DFT results

We ran r2SCAN+rVV10 with HSE06 band edges on Fm-3m Ir(110) on R-3m NaLuS2(10-14) (remark: this method failed a lab check: a barrier's change between two metals on one substrate) and found that its electron barrier is 1.26 eV and its hole barrier is 1.99 eV.